DFT results

HSE06 hybrid DFT run on rhombohedral perovskite LAO, Si–vacancy defect pair (Si_Al–V_La), lowest-energy configuration for each charge state (remark: rough, as the host's stress is far from linear; the supercell may bias an open shell's anisotropy; its two charges lie on unlike sites or axes; not checked against measurements) finished: transition level above the valence band top at a hydrostatic volume change of -1.5% (-1/-2) = 0.672 eV, transition level above the valence band top at a hydrostatic volume change of +1.5% (-1/-2) = 0.693 eV, transition level above the valence band top at +2% biaxial strain in the (001) plane (-1/-2) = 0.711 eV, transition level above the valence band top at -1% strain under uniaxial stress along [100] in the most favourable orientation (-1/-2) = 0.600 eV
HSE06 hybrid DFT run on quartz (silica) (P3221), Ga–H defect pair (Ga_Si–H_i), lowest-energy configuration for each charge state (remark: the pair may not be bound; not checked against measurements) finished: transition level above the valence band top at a hydrostatic volume change of -1.5% (0/-2) = 6.507 eV, transition level above the valence band top at a hydrostatic volume change of +1.5% (0/-2) = 6.468 eV, transition level above the valence band top at -2% biaxial strain in the (001) plane (0/-2) = 6.541 eV, transition level above the valence band top at +2% biaxial strain in the (001) plane (0/-2) = 6.416 eV, transition level above the valence band top at -1% strain under uniaxial stress along [100] in the most favourable orientation (0/-2) = 6.509 eV, transition level above the valence band top at +1% strain under uniaxial stress along [100] in the most favourable orientation (0/-2) = 6.465 eV
HSE06 hybrid DFT run on wurtzite GaN (P63mc), Mg on Ga's site next to Zn on Ga's site, in its lowest form at each charge (remark: the pair may not be bound; its two charges lie on unlike sites or axes; not checked against measurements) finished: transition level above the valence band top at a hydrostatic volume change of -1.5% (-1/-2) = 1.071 eV, transition level above the valence band top at a hydrostatic volume change of +1.5% (-1/-2) = 1.052 eV, transition level above the valence band top at -2% biaxial strain in the (001) plane (-1/-2) = 1.104 eV, transition level above the valence band top at +2% biaxial strain in the (001) plane (-1/-2) = 0.896 eV, transition level above the valence band top at -1% strain under uniaxial stress along [100] in the most favourable orientation (-1/-2) = 1.072 eV, transition level above the valence band top at +1% strain under uniaxial stress along [100] in the most favourable orientation (-1/-2) = 1.043 eV
HSE06 hybrid DFT run on zinc-blende GaAs (F-43m), interstitial Mo, in its lowest form at each charge finished: transition level above the valence band top at a hydrostatic volume change of -1.5% (+2/+1) = 0.347 eV, transition level above the valence band top at a hydrostatic volume change of +1.5% (+2/+1) = 0.398 eV, transition level above the valence band top at -2% biaxial strain in the (001) plane in the most favourable orientation (+2/+1) = 0.261 eV, transition level above the valence band top at +2% biaxial strain in the (001) plane in the most favourable orientation (+2/+1) = 0.293 eV, transition level above the valence band top at -1% strain under uniaxial stress along [110] in the most favourable orientation (+2/+1) = 0.306 eV, transition level above the valence band top at +1% strain under uniaxial stress along [110] in the most favourable orientation (+2/+1) = 0.346 eV